First-principles data

Stillinger-Weber (force field) run on CdZnSeTe [Pmm2] (remark: without LO-TO splitting) finished: highest Γ-point phonon frequency = 302 cm⁻¹